DFT results

1. iron monoaluminide (FeAl), slab model of the (110) surface, ca. 8 Å thick: GGA-PBEsol work function 4.66 eV
2. lanthanum yttrium tantalum oxide LaYTa2O8 in C2, monoclinic, neutral vacancy on the tantalum sublattice (V_Ta) (site 1 of 2), 24-atom simulation cell: GGA-PBEsol total spin moment m_s of the cell 1 μB, largest on-site spin moment 0.265 μB